nitrogen substituting for oxygen in amorphous indium gallium zinc oxide (In:Ga:Zn = 4:1:1), O site, host d(O–In) = 2.14, 2.18, 2.24, 2.40 Å, EF = E_CBM, μ = ½E(N₂) and ½E(O₂) by r2SCAN (remark: a learned potential made the glass; not checked against measurements, and a related check on crystals missed; a single hole may be bound too weakly; one site in one model) => formation energy (charge 0) 4.73 eV
Cu(111) with adsorbed CH₂CNCH₂ by optB88-vdW//rev-vdW-DF2 (remark: the same calculation in rev-vdW-DF2 missed its lab check) => formation energy (against CH4(g), NH3(g) and H2(g)) 4.73 eV
surface-bound CNH₂ on (101̄1)-oriented hexagonal MoSi₂ with silicon termination by optB88-vdW//rev-vdW-DF2 (remark: the same calculation in rev-vdW-DF2 missed its lab check) => formation energy (against CH4(g), NH3(g) and H2(g)) 1.32 eV
incoming H atom adsorbed on Mo(110) with 8.0 O per nm² already on the surface, surface cell area 1.12 nm² by rev-vdW-DF2 (remark: this method missed its lab check on clean surfaces) => formation energy (against H2(g)) -0.45 eV, change in adsorption energy from the clean surface (positive if weaker) 0.25 eV
an O vacancy near the interface of amorphous SiO2 on amorphous InGaZnO4, 1.6 Å into the amorphous SiO2 from interface 1, at a site bonded to 2 Si + 1 Zn, Fermi level at the VBM of amorphous InGaZnO4, against O2 molecules by HISS (remark: one site in one model; a nearby site is lower; a lower state of another sort isn't counted; not checked against measurements) => formation energy (charge +1) 4.34 eV
Ti(NH3)Br3 adsorbed on N/Ti-terminated TiN(100) by r2SCAN+rVV10//rev-vdW-DF2 (remark: the same calculation in rev-vdW-DF2 missed its lab check) => formation energy (against Ti(s), HBr(g), NH3(g) and H2(g)) -8.03 eV
single hydrogen atom at an oxygen vacancy site in amorphous In-Sn-Zn oxide, cation ratio In:Sn:Zn = 3:1:2, mean over sites, Fermi level at the conduction band minimum, against ½O₂ and ½H₂ by HSE06 (remark: a learned potential made the glass; not checked against measurements) => formation energy (charge +1) 2.59 eV
interstitial O₂ molecule in a-InGaZnO of composition In:Ga:Zn = 3:2:1, adjacent to a void, where the 0 charge state is a spin-triplet O₂ molecule with one O coordinated to In at 2.50 Å and the other to no cation, EF at the conduction band edge, with respect to gaseous O₂ by r2SCAN (remark: a learned potential made the glass; not checked against measurements, and a related check on crystals missed; without dispersion; one site in one model) => formation energy (charge 0) 1.24 eV, formation energy (charge -1) 0.33 eV, formation energy (charge -2) 0.08 eV
oxygen vacancy (V_O) close to the interface between amorphous HfO₂ and amorphous InGaZnO₄, at a depth of 5.2 Å in amorphous InGaZnO₄ from interface 2, with 1 Ga and 2 In nearest neighbors, EF = E_VBM of a-InGaZnO₄, relative to molecular O₂ by r2SCAN (remark: one site in one model; not checked against measurements) => formation energy (charge 0) 3.53 eV
Cl on O's site in amorphous InGaZnO4 (cooled at 270 K/ps), mean over sites, Fermi level at the conduction band minimum, against ½Cl2 and ½O2 by DD-PBE0 (remark: a learned potential made the glass; not checked against measurements; some of its traps are shallow in r2SCAN, and may ionise in a larger cell) => formation energy (charge -1) 2.49 eV
Rh(211) with adsorbed CCHCHCHCCHC by rev-vdW-DF2 (remark: this method missed its lab check) => formation energy (against CH4(g) and H2(g)) 6.34 eV
SiH₂OH adsorbed on the Si-terminated Mo₅Si₃(110) surface by rev-vdW-DF2 (remark: this method missed its lab check) => formation energy (against H2O(g), SiH4(g) and H2(g)) -2.14 eV
CH on Co/Si-terminated CoSi(100) in the presence of preadsorbed silicon (16.2 × 10¹⁴ atoms/cm²), surface cell area 1.17 nm² by optB88-vdW//rev-vdW-DF2 (remark: the same calculation in rev-vdW-DF2 missed its lab check on clean surfaces; the surface itself rearranges; the layer rearranges into a lower form than its reference; the layer is metastable) => formation energy (against CH4(g) and H2(g)) -0.04 eV, change in adsorption energy from the clean surface (positive if weaker) -1.30 eV
O-site vacancy in amorphous quaternary In–Ga–Zn–O, In:Ga:Zn = 5:1:6, 7-site average, 2 In + 2 Zn around O, EF = E_CBM, chemical potential from ½O₂ by HSE06 (remark: a learned potential made the glass; not checked against measurements; some of its traps are shallow in r2SCAN, and may ionise in a larger cell) => formation energy (charge 0) 3.00 eV
adsorbed Pt(CH₃)(CO)₂ on the Si-terminated (011) facet of PtSi (axes chosen so that b < a < c) by optB88-vdW//rev-vdW-DF2 (remark: the same calculation in rev-vdW-DF2 missed its lab check) => formation energy (against Pt(s), CH4(g), H2O(g) and H2(g)) 3.85 eV
an interstitial O2 molecule in amorphous Ga-Zn oxide (Ga:Zn = 1:1), at a site beside a void where it rests at charge 0 as a triplet O2 molecule, with O bonded to no metal, and O bonded to Zn at 2.39 Å, Fermi level at the conduction band minimum, against O2 gas by HSE06 (remark: a learned potential made the glass; not checked against measurements, and a related check on crystals missed; without dispersion; one site in one model) => formation energy (charge 0) 0.71 eV, formation energy (charge -1) -0.47 eV, formation energy (charge -2) -0.98 eV